Simulation summary

Compound, System, Functional, Remark, Result
"model SiOCH: methylated a-SiO2, 2.8 Si-CH3 nm⁻², 1.4 OH nm⁻²", "bis(1-dimethylamino-2-propoxo)copper adsorbed on a full inhibitor layer of (dimethylamino)trimethylsilane (bound by SiMe3(NMe2) + H* → SiC3H9* + C2H7N; 0.7 per nm²), in-plane cell area 1.45 nm²", optB88-vdW//r2SCAN+rVV10, not checked against measurements; one patch of a glass that a learned potential made; the slab may have a lower form, E_ads of the molecule (negative = bound) -1.21 eV
pristine (100) surface of TiN, "reaction [C5H7O2]* + RuCpEt(CO)2 → [C5H7O2]Ru(C5H5)Et(CO)* + CO (RuCpEt(CO)2 = dicarbonyl(cyclopentadienyl)(ethyl)ruthenium) at a full inhibitor layer of acetylacetone (enol) (bound by Hacac → C5H7O2* + ½ H2; 3.4 per nm²), less one molecule per cell,, in-plane cell area 1.78 nm²", r2SCAN+rVV10, "not checked against measurements; from a constrained structure, not a true saddle; other bonds change too", ΔE‡ relative to the separated reactants 2.80 eV
Ru(0001) (clean surface), "reaction Hf(NMe2)4 → Hf(NMe2)3* + NMe2* (Hf(NMe2)4 = tetrakis(dimethylamido)hafnium) at a full inhibitor layer of butylsilane (bound by SiH3(nBu) → SiC4H10* + H2; 6.3 per nm²), less one molecule per cell,, cell footprint 1.57 nm², gas pressure set to 10 Pa", transition-state theory on r2SCAN+rVV10, "not checked against measurements; a surface atom is drawn up, over an unknown barrier; from a constrained structure, not a true saddle; the final products' energy is unknown; the reference layer relaxed to a lower form; with estimated vibrations", "log10 of the net rate per site in s⁻¹ at 150 °C, ignoring competing reactions -76.0; log10 of the net rate per site in s⁻¹ at 250 °C, ignoring competing reactions -62.8; log10 of the net rate per site in s⁻¹ at 350 °C, ignoring competing reactions -53.8"
amorphous HfO2 with 6.7 OH/nm², "diethylzinc adsorbed on a full inhibitor layer of butanethiol (bound by BuSH + OH* → C4H9S* + H2O; 3.3 per nm²), in-plane cell area 1.19 nm²", transition-state theory on ωB97M-V//r2SCAN+rVV10, not checked against measurements; one patch of a glass that a learned potential made; with estimated vibrations, "Arrhenius activation energy for molecular desorption (250 °C) 0.77 eV; log10[k_des,mol (s⁻¹)] at 150 °C 9.2; log10[k_des,mol (s⁻¹)] at 250 °C 10.9; log10[k_des,mol (s⁻¹)] at 350 °C 12.1"
W(110) (clean surface), "reaction C8H20NSi* + H2O → SiMe2(nBu)(NMe2) + OH* at a full inhibitor layer of butyl(dimethylamino)dimethylsilane (bound by SiMe2(nBu)(NMe2) → SiC8H20N* + ½ H2; 2.0 per nm²), cell footprint 1.48 nm², gas pressure set to 10 Pa", transition-state theory on optB88-vdW//r2SCAN+rVV10, r2SCAN+rVV10 missed its lab check on layers' densities and losses; a higher saddle may lie on the way, "Arrhenius parameter E_a for the rate constant from the adsorbed state at 250 °C 0.62 eV; log10 of the surface reaction rate constant relative to the adsorbed state, k in s⁻¹, T = 250 °C 5.5; base-10 logarithm of the reverse rate coefficient in s⁻¹ at 250 °C -3.2; log10 of the reactive sticking probability at 250 °C -8.7"
bare NiSi(010) slab cut from the Pnma cell with b as its shortest edge, "reaction Ru(EtCp)2 → Ru(EtCp)* + EtCp* (Ru(EtCp)2 = bis(ethylcyclopentadienyl)ruthenium), in-plane cell area 1.13 nm²", rev-vdW-DF2//r2SCAN+rVV10, r2SCAN+rVV10 missed its lab check on barriers; a higher saddle may lie on the way; crowded by its periodic images; the slab has a lower form, ΔE‡ relative to the separated reactants -1.51 eV
amorphous Si3N4 with 4.3 NH2 and 4.3 NH per nm², "reaction N-[C6H12BO2]* + Ru(EtCp)2 → N-Ru(EtCp)* + [C6H12BO2]EtCp (Ru(EtCp)2 = bis(ethylcyclopentadienyl)ruthenium) at a full inhibitor layer of pinacolborane (bound by HBpin + H* → BC6H12O2* + H2; 1.7 per nm²), 1.16 nm² cell", ωB97M-V//r2SCAN+rVV10, "not checked against measurements; from a constrained structure, not a true saddle; its edge-sharing tetrahedra may be unusually reactive; one patch of a glass that a learned potential made; the slab has a lower form", ΔE‡ relative to the separated reactants 5.37 eV; activation barrier from the adsorbed state 6.27 eV
Mo(110) (clean surface), "MoCl5 adsorbed on a full inhibitor layer of octylphosphonic acid (bound by OctPO3H2 → PC8H18O3* + ½ H2; 5.9 per nm²), in-plane cell area 1.54 nm²", r2SCAN+rVV10, "the adsorbed precursor is ionized, so this holds only at about one per cell", "d(Mo_mol···H_inh), shortest 2.87 angstrom; z-position of the precursor Mo relative to the top heavy atom of the undisturbed layer 3.0 angstrom; sum of the Bader net atomic charges over the adsorbed molecule -0.47 e"
Cu(111) (clean surface), "reaction Ru(EtCp)(dmpd) → C14H19Ru* + H* (by C-H scission; Ru(EtCp)(dmpd) = (2,4-dimethylpentadienyl)(ethylcyclopentadienyl)ruthenium) at a full inhibitor layer of acetylacetone (enol) (bound by Hacac → C5H7O2* + ½ H2; 2.7 per nm²), in-plane cell area 1.48 nm²", optB88-vdW//r2SCAN+rVV10, "not checked against measurements; an unconfirmed saddle; the inhibitors move aside, over an unknown barrier", "ΔE‡ relative to the separated reactants 1.54 eV; activation barrier from the adsorbed state 2.35 eV; transition-state energy difference between the inhibited and uninhibited surfaces (inhibited − uninhibited, each at its best site) 1.35 eV"
4H-SiC(0001) surface with each outermost Si atom capped by a single H, "(cyclopentadienyl)tris(dimethylamido)hafnium adsorbed, cell footprint 0.98 nm², gas pressure set to 10 Pa", transition-state theory on rev-vdW-DF2//r2SCAN+rVV10, not checked against measurements; on the hexagonally stacked one of this polytype's two terraces, "common logarithm of the fraction of sites occupied by the intact molecule at equilibrium at 250 °C, disregarding reactions -10.1"
amorphous Al2O3 with 7.2 OH/nm², "trimethylindium adsorbed on a full inhibitor layer of aniline (bound by aniline + OH* → C6H6N* + H2O; 4.5 per nm²), less one molecule per cell,, in-plane cell area 1.11 nm²", optB88-vdW//r2SCAN+rVV10, not checked against measurements; one patch of a glass that a learned potential made; the slab has a lower form, E_ads of the molecule (negative = bound) -1.23 eV
"amorphous Si2N2O with 1.7 NH2, 3.4 OH and 3.4 NH per nm²", "reaction N-H* + Hf(OtBu)4 → N-Hf(OtBu)3* + tBuOH (Hf(OtBu)4 = tetrakis(tert-butoxo)hafnium), 1.18 nm² cell, gas at 10 Pa", transition-state theory on r2SCAN+rVV10, "this method missed its lab check on sticking probabilities; a lower, reacted state exists; crowded by its periodic images; its edge-sharing tetrahedra may be unusually reactive; one patch of a glass that a learned potential made; the slab has a lower form; with estimated vibrations", "log10 of the net rate per site in s⁻¹ at 150 °C, ignoring competing reactions 1.6; log10 of the net rate per site in s⁻¹ at 250 °C, ignoring competing reactions 0.2; log10 of the net rate per site in s⁻¹ at 350 °C, ignoring competing reactions -0.8; log10 of the net rate per site in s⁻¹ at 450 °C, ignoring competing reactions -1.5"
clean distorted cubic-phase TaN(100), "pyridine adsorbed, in-plane cell area 1.54 nm²", r2SCAN+rVV10, a structure isn't fully relaxed; the ideal slab's distortion is peculiar to this cell, d_min(N_molecule–Ta_surface) 2.18 angstrom; d_min(C_molecule–Ta_surface) 2.28 angstrom; largest adsorption-induced C–C bond stretch in the molecule 8 %; sum of the Bader net atomic charges over the adsorbed molecule -1.06 e
Pt(111) (clean surface), "bis(acetylacetonato)dicarbonylruthenium adsorbed, in-plane cell area 1.67 nm²", r2SCAN+rVV10, the adsorbed molecule has a nearly broken bond, "change in the cell's dipole moment on adsorption (positive if its positive end points outward) 1.34 e Å; work function change upon adsorption -1.44 eV; zero-point correction to the adsorption energy, ΔE_ZPE -0.06 eV; entropy of adsorption in the harmonic approximation at 250 °C and 1 bar -254 J/(mol K)"
"model of the native oxide film on cobalt, wurtzite CoO(0001) with bridging OH at a surface density of 5.7 nm⁻²", "H2 adsorbed on a full inhibitor layer of 3-hexyne (bound by hexyne + H* → C6H11*; 2.8 per nm²), in-plane cell area 1.40 nm²", HSE06-D3(BJ)//r2SCAN+rVV10, r2SCAN+rVV10 missed its lab check on layers' densities and losses, E_ads of the molecule (negative = bound) -0.06 eV
"Si(100)-(2×1), with one NH2 and one H on each dimer, and every NH2 on the same side of the row", "reaction N-H* + MoOCl4 → N-MoOCl3* + HCl, 1.18 nm² cell, gas at 10 Pa", transition-state theory on optB88-vdW//r2SCAN+rVV10, r2SCAN+rVV10 missed its lab check on sticking probabilities; the path was followed in a higher electronic state, log10 of the reactive sticking probability at 250 °C 0.0